Calculated properties

| crystal | symmetry | case | theory | heat of solution of Sb on C's site [eV] | heat of solution of Sb on C's site at saturation [eV] | change of volume by one atom of Sb on C's site [Å³] |
|---|---|---|---|---|---|---|
| ScC | Pnma | dilute Sb solute | DFT-r2SCAN | 3.18 | 4.71 | 22.9 |